{"compound": "GaAs (F-43m) with Ca on 3.12% of the Ga sites (6.9×10²⁰ cm⁻³)", "system": "periodic array of neutral dopants, at the undoped r2SCAN lattice", "method": "r²SCAN", "remark": "not checked against measurements", "change from spin-orbit coupling in the Fermi level's depth in the band (undoped host with as many holes in rigid bands) [eV]": 0.097}
{"compound": "anatase TiO2 (I41/amd) with F/(F+O) = 1.56% (9.1×10²⁰ cm⁻³)", "system": "periodic dopants in charge state q = 0, undoped lattice parameters from r2SCAN", "method": "r²SCAN", "remark": "not checked against measurements", "change from spin-orbit coupling in the Fermi level's depth in the band (undoped host with as many electrons in rigid bands) [eV]": 0.000}
{"compound": "Cl_Se-doped wurtzite CdSe (P63mc, 2.78% of Se sites, 4.9×10²⁰ cm⁻³)", "system": "periodic neutral dopants, pristine r2SCAN+rVV10 cell", "method": "r²SCAN", "remark": "not checked against measurements", "change from spin-orbit coupling in the Fermi level's depth in the band (undoped host with as many electrons in rigid bands) [eV]": 0.002}
{"compound": "SiGe:Be (F-43m, [Be] = 1.5×10²¹ cm⁻³, 6.25% of the Si sublattice)", "system": "ordered alloy, neutral dopants in a periodic supercell, undoped r2SCAN lattice parameters", "method": "r²SCAN", "remark": "not checked against measurements", "change from spin-orbit coupling in the Fermi level's depth in the band (undoped host with as many holes in rigid bands) [eV]": 0.057}
{"compound": "ZnTe (F-43m) with Li on 6.25% of the Zn sites (1.1×10²¹ cm⁻³)", "system": "periodic array of neutral dopants, at the undoped r2SCAN+rVV10 lattice", "method": "r²SCAN", "remark": "not checked against measurements", "change from spin-orbit coupling in the Fermi level's depth in the band (undoped host with as many holes in rigid bands) [eV]": 0.173}